Calculations on orthorhombic ordered GaP$_{0.4}$As$_{0.6}$ (Imm2, no. 44) with LDA yield a conduction-band effective mass of 0.05 mₑ.